orthorhombic Zn2Th3La in Fmm2, orthorhombic | DFT-r2SCAN | mean La–neighbor distance (15 nearest neighbors) 3.620 angstrom